DFT results

According to EAM (force field), TaTiCo$_{6}$ (Pmm2, no. 25) ((001) in-plane biaxial strain of -2%) has a volume of 12 Å³/atom.